Calculated properties

* ordered Cd0.75Zn0.25S0.5Te0.5 [P3m1, #156]: HSE06 calculated band gap 0.96 eV
* Ti2CuNi3Al2 [P-4m2, #115]: r²SCAN density of states within about 0.2 eV of the Fermi level 0.679 states/eV per atom